Simulation summary

α-Al2O3 (space group R-3c, #167), H interstitial defect adjacent to Mg incorporated on the Al sublattice, charge +1, spin 1/2, about C1 symmetry, nucleus: Al with 6 O at 1.85 to 1.95 Å, 1.92 Å from the atom with the most spin
functional: HSE06
remark: this charge is never the stable one; the isotropic part lacks core polarization
principal ²⁷Al hyperfine value (smallest in size): -14.5 MHz
principal ²⁷Al hyperfine value (middle in size): -17.6 MHz
principal ²⁷Al hyperfine value (largest in size): -17.7 MHz

AlN, Al-on-N antisite, charge 0, spin 1, about C3v symmetry, nucleus: Al with 3 N at 1.86 to 1.87 Å and 1 Al at 2.32 Å, 2.32 Å from the atom with the most spin, mean of 3 alike
functional: HSE06
remark: the isotropic part lacks core polarization
principal ²⁷Al hyperfine value (smallest in size): 100 MHz
principal ²⁷Al hyperfine value (middle in size): 100 MHz
principal ²⁷Al hyperfine value (largest in size): 142 MHz